{"formula": "AlSb", "sg": "F-43m", "case": "interstitial Sb", "xc": "HSE06", "zero phonon line (hole capture at charge -1) [eV]": 0.91, "relaxation energy (hole capture at charge -1) [eV]": 0.14, "mean phonon energy (hole capture at charge -1) [meV]": 32, "lower bound on the Huang Rhys factor (hole capture at charge -1)": 4.4, "classical barrier to nonradiative capture (hole capture at charge -1) [eV]": 1.06, "emission peak if radiative (hole capture at charge -1) [eV]": 0.77}
{"formula": "SrIn2O4", "sg": "Pnma", "case": "interstitial O", "xc": "HSE06", "transition level above valence band (+2/0) [eV]": 0.85, "transition level below conduction band (+2/0) [eV]": 2.63, "transition level above valence band (0/-2) [eV]": 3.02, "transition level below conduction band (0/-2) [eV]": 0.46}